Simulation summary

Crystal; Space group; System; Method; Remark; Result
triclinic Li8Se3SO16; P1; -; r2SCAN+rVV10; -; computed band gap 5.03 eV
monoclinic Nb2Mo3 (100) surface; C2/m; 13.0 Å thick film; r2SCAN+rVV10; -; density of states within about 0.2 eV of the Fermi level 0.712 states/eV per atom
Ca3SiN; Pm-3m; -; LAK; -; volume 22.2 Å³ per atom
ferrous sulfide; -; two-dimensional structure; GGA-PBE; -; "lattice constant a 3.590 Å; height between the outermost atoms 2.437 Å"
hcp Ru; P63/mmc; -; r²SCAN; -; density of states within about 0.2 eV of the Fermi level 0.773 states/eV per atom
orthorhombic ZrTiN; Pmn21; neutral Ti vacancy defect (v_Ti), 24-atom supercell; r²SCAN; -; density of states within about 0.4 eV of the Fermi level 0.573 states/eV per atom
Cd5Se2Te3; Cm; (010) surface, 6.9 Å film; HSE06; -; ionization potential 5.96 eV
tetragonal zinc telluride; I-4m2; neutral interstitial H atom (H_i), (001) biaxial strain ε = +1.6%, 32-atom cell, Te-rich limit; PBEsol+D3; doubtful: it includes the strain energy of another functional's geometry; formation energy 1.60 eV
Ti4AlN3 MAX phase; -; Ge substitutional on Al (Ge_Al), doped with 25% germanium; LDA; doubtful; "net spin moment of the cell 0.008 μB; largest spin moment on one atom 0.001 μB"
LN; -; (0001)-oriented film, thickness ≈ 9 Å; PW91; -; electron affinity 2.92 eV
monoclinic TiSnSe4; C2/m; -; rev-vdW-DF2; -; "density of states within about 0.2 eV of the Fermi level 0.379 states/eV per atom; shear modulus (Hill average) 15.94 GPa; Young's modulus (Hill average) 41.52 GPa"
tetragonal copper(II) oxide (101) surface; P42/mmc; 10.1 Å thick film; GGA-PBEsol; -; surface energy 0.73 J/m²